Calculated properties

Ge₃O₄ (space group P4₂/mbc, no. 135), substitutional Cl on the O site (ClO), site 8g at 0.33 0.83 0.25
functional: HSE06
(+1/0) donor level above the valence band: 2.33 eV
(+1/0) donor level below the conduction band: 0.85 eV
(0/-1) acceptor level above the valence band: 2.55 eV
(0/-1) acceptor level below the conduction band: 0.63 eV

stibnite Sb2S3 (space group Pnma), Te on Sb's site, site 4c at 0.03 0.25 0.17
functional: HSE06
(+1/-1) transition level above the valence band: 1.08 eV
(+1/-1) transition level below the conduction band: 0.76 eV

TiZrO₄ (space group P2/c, no. 13), Ti-on-Zr antisite defect (TiZr)
functional: HSE06
(0/-1) acceptor level above the valence band: 3.33 eV
(0/-1) acceptor level below the conduction band: 1.42 eV

tetragonal NbYO₄, Y vacancy (VY)
functional: r2SCAN with HSE06 band edges
remark: further charges may be stable
(+2/+1) double donor level above the valence band: 1.23 eV
(+2/+1) double donor level below the conduction band: 4.23 eV
(+1/-1) transition level above the valence band: 1.28 eV
(+1/-1) transition level below the conduction band: 4.18 eV
(-1/-2) double acceptor level above the valence band: 1.28 eV
(-1/-2) double acceptor level below the conduction band: 4.17 eV